1. monoclinic ZrO2 (P21/c), F on O's site next to interstitial F, charge +1, spin 1/2, on the O site with 3 Zr at a mean 2.09 Å, about C1 symmetry, nucleus: Zr with 6 O at 2.05 to 2.29 Å and 2 F at 2.25 to 2.30 Å, 2.29 Å from the atom with the most spin: PBEsol on HSE06 geometries (remark: the isotropic part is numerically unsure by about 3 MHz; the isotropic part lacks core polarization) isotropic hyperfine parameter a for zirconium-91 6.02 MHz
2. amorphous indium gallium oxide with an atomic In:Ga ratio of 2:1, O atom (bonded to 4 In; 3.58 Å from the defect) at an O vacancy (charge 0; the missing O was bonded to 2 In and 1 Ga; nearest metals In at 1.7 Å, Ga at 1.9 Å, In at 2.4 Å, In at 3.4 Å and In at 3.4 Å): LAK on r2SCAN geometries (remark: such values missed their lab check; a learned potential made the glass; it may ionize in a larger cell) NQCC C_Q for ¹⁷O 2.63 MHz
3. amorphous gallium zinc oxide with an atomic Ga:Zn ratio of 5:1, Ga atom (bonded to 4 O; 3.38 Å from the defect) at an O vacancy holding two H (charge +2; as one H on metal and a hydroxyl; the missing O was bonded to 2 Ga and 1 Zn; nearest metals Ga at 1.8 Å, Ga at 2.1 Å, Zn at 2.5 Å, Ga at 2.9 Å and Ga at 3.1 Å): HSE06 on r2SCAN geometries (remark: such values missed their lab check; a learned potential made the glass; the sign means little, as η is near 1) NQCC C_Q for Ga-71 -31.0 MHz
4. zinc-blende ZnTe, H_i, charge state -1, free-carrier scattering neglected, defect concentration 1 × 10²⁰ cm⁻³: r2SCAN + T-matrix and Boltzmann transport (remark: this method missed its lab check on dopants that give free carriers; the defect's scattering is probably a little low; rough, as an atom is too loosely held to be harmonic) lattice thermal conductivity κ_L at 300 K with the defect modeled as a massless force-constant perturbation 7.12 W/m·K